Calculated properties

Calculations on a (11-20)-oriented surface of NiAs-type LaI (8.0 Å thick layer) with DFT-PBE yield a density of electronic states g(E) within roughly 0.2 eV on either side of the Fermi level of 1.016 states/eV per atom.

With SevenNet-0 (machine-learned potential), we obtain for Na3LiTa4O12 in R32 an E_form of -2.69 eV/atom.